DFT results

Task: estimate the HISS result for a Si dangling bond (backed by three O) near the interface of SiO2 on Si0.75Ge0.25(110) strained to Si (4.3 Å into the amorphous SiO2 from interface 2, total charge 0, reaction: Si-Cl + H2O → Si-OH + HCl) (remark: one path at one site in one model; an end point may not be fully relaxed; not checked against measurements).
Answer: energy of the transition state relative to the neutral passivated site alone and H2O in the gas 1.00 eV and energy of the final state relative to the neutral passivated site alone and H2O in the gas 0.44 eV

Q: What does r²SCAN+rVV10 give for a Si dangling bond (backed by three Si, a centre of the Pb family) near the interface of SiO2 on Si(001) (0.9 Å into the Si from interface 1, total charge 0, reaction: Si-F + H2O → Si-OH + HF) (remark: one path at one site in one model; not checked against measurements)?
A: The energy of the transition state relative to the neutral passivated site alone and H2O in the gas is 0.87 eV.